Computed values

* AtCrSe (Pmmn, no. 59): r2SCAN+rVV10 (remark: the magnetic order is undecided) max. atomic moment 2.96 Bohr magnetons, saturation magnetic polarisation Js 0.41 T, FM stabilisation energy against the most favourable competing order 1 meV per magnetic atom
* AlCo3Hf2 (P-3m1, no. 164): DFT-r2SCAN max. atomic moment 1.11 Bohr magnetons, saturation magnetic polarisation Js 0.27 T, absolute spin polarisation at the Fermi level 100 %, FM stabilisation energy against the most favourable competing order 47 meV per magnetic atom
* F2RuS (P21/m, no. 11): r2SCAN+rVV10 (remark: the magnetic order is undecided) max. atomic moment 0.40 Bohr magnetons, saturation magnetic polarisation Js 0.10 T, absolute spin polarisation at the Fermi level 69 %, FM stabilisation energy against the most favourable competing order 1 meV per magnetic atom
* Mn3Pb (Cmcm, no. 63): DFT-r2SCAN max. atomic moment 4.04 Bohr magnetons, saturation magnetic polarisation Js 0.66 T, absolute spin polarisation at the Fermi level 8 %, FM stabilisation energy against the most favourable competing order -35 meV per magnetic atom
* Mn3Pd4Te4 (P-43m, no. 215): DFT-r2SCAN max. atomic moment 4.28 Bohr magnetons, saturation magnetic polarisation Js 0.65 T, absolute spin polarisation at the Fermi level 57 %, FM stabilisation energy against the most favourable competing order 33 meV per magnetic atom
* Cu2Eu3Se4 (R-3m, no. 166): DFT-r2SCAN (remark: the magnetic order is undecided) max. atomic moment 6.85 Bohr magnetons, saturation magnetic polarisation Js 1.13 T, absolute spin polarisation at the Fermi level 100 %, FM stabilisation energy against the most favourable competing order 0.0 meV per magnetic atom
* C2Mn2SiTa (P63/mmc, no. 194): DFT-r2SCAN (remark: the magnetic order is undecided) max. atomic moment 2.49 Bohr magnetons, saturation magnetic polarisation Js 0.00 T, absolute spin polarisation at the Fermi level 0.00 %, FM stabilisation energy against the most favourable competing order -1 meV per magnetic atom
* CoGe4Pd3 (Pm, no. 6): DFT-r2SCAN max. atomic moment 0.88 Bohr magnetons, saturation magnetic polarisation Js 0.00 T, absolute spin polarisation at the Fermi level 0.00 %, FM stabilisation energy against the most favourable competing order -22.1 meV per magnetic atom
* F3IMn2 (Pc, no. 7): r2SCAN+U max. atomic moment 4.15 Bohr magnetons, saturation magnetic polarisation Js 0.00 T, FM stabilisation energy against the most favourable competing order -12.6 meV per magnetic atom
* SrAcFeTaO6 (P21): r2SCAN+U max. atomic moment 3.43 Bohr magnetons, saturation magnetic polarisation Js 0.00 T, FM stabilisation energy against the most favourable competing order -5 meV per magnetic atom
* Ag2O4Y (C2/c, no. 15): DFT-r2SCAN max. atomic moment 0.38 Bohr magnetons, saturation magnetic polarisation Js 0.00 T, FM stabilisation energy against the most favourable competing order -15 meV per magnetic atom
* FeLi3O4 (Pmn21, no. 31): r2SCAN+U max. atomic moment 2.37 Bohr magnetons, saturation magnetic polarisation Js 0.00 T, FM stabilisation energy against the most favourable competing order -2 meV per magnetic atom